Ca<sub>2</sub>NI [R-3m]; HSE06 hybrid DFT; theoretical energy gap 3.34 eV
SrCaMoO5 [P-1]; r2SCAN meta-GGA; ρ<sub>calc</sub> 4.49 g/cm^3; energy relative to competing phases 64 meV atom⁻¹; atomization energy per atom 5.78 eV/atom
CuAgK<sub>4</sub>GeF<sub>12</sub> [I4<sub>1</sub>md]; r2SCAN+U; V/N 15.8 A^3/atom
ScNiBeO<sub>4</sub> [Pnma]; r2SCAN+U (remark: the magnetic order is undecided); energy by which FM order is favored over the best competing order 2 meV per magnetic atom
Mn<sub>6</sub>LiO<sub>12</sub>(101) slab [P2/m]; r2SCAN meta-GGA; γ<sub>surf</sub> 0.75 J/m2
SnPt<sub>2</sub>Pa [P6<sub>3</sub>/mmc]; DFT-LDA; E<sub>form</sub> -0.81 eV/atom
Pd<sub>5</sub>VS [P4/mmm]; r2SCAN meta-GGA; V/N 15.2 A^3/atom
MoIrO<sub>5</sub> [Cc]; r2SCAN+rVV10 (remark: the magnetic order is undecided); magnetization M 0.01 μ_B/atom